First-principles data

When single-layer NbOBr2 with the NbOI2-type structure (energy-minimized from a polar starting model) is calculated with r²SCAN+rVV10 (remark: not checked against measurements), the separation of the two outermost atomic planes is 4.21 Å, the in-plane 2D polarization is 130 pC/m and the metal-ion effective charge averaged over its polar off-centering is 9.8 e.